{"formula": "InGaZnO4 in the amorphous phase", "case": "O atom (bonded to 1 In and 2 Ga; 3.69 Å from the defect) at interstitial H (charge -1; as a hydroxyl; nearest metals Ga at 2.5 Å, Ga at 2.5 Å, Zn at 2.6 Å, Zn at 3.0 Å and In at 3.3 Å)", "xc": "LAK on r²SCAN geometries", "remark": "such values missed their lab check; a learned potential made the glass; it may ionize in a larger cell; metals trap two of the electrons, and in HSE06 such forms are almost never as stable as charge +1; includes a lasting rearrangement of the glass; the sign means little, as η is near 1", "¹⁷O quadrupolar coupling constant C_Q [MHz]": -3.97}